First-principles data

crystal, system, method, Au-S(ligand) coordination bond length [Å]
[Au(CH4N2S)2]⁺ cation in water, "linear, singlet, ligand bound by 2 S; ligand, in any protonation state: thiourea", B3LYP-D4/C-PCM with no outer waters, 2.334